Simulation summary

1. α-cristobalite SiO2(101) with 4.9 single silanols per nm², C atom (in C5H13O2Si; bonded to 3 H and O; one of 2 alike) of the adsorbed product of the step O-H* + Si(nPr)(OMe)3 → O-Si(nPr)(OMe)2* + MeOH, coverage 0.61 per nm²: PBEsol ΔSCF on r2SCAN+rVV10 geometries (remark: not checked against measurements; the product may have lower forms) core-level C 1s binding-energy shift (relative to C bonded to 3 H and O in gaseous Si(nPr)(OMe)3, a mean over 3 such atoms) 0.08 eV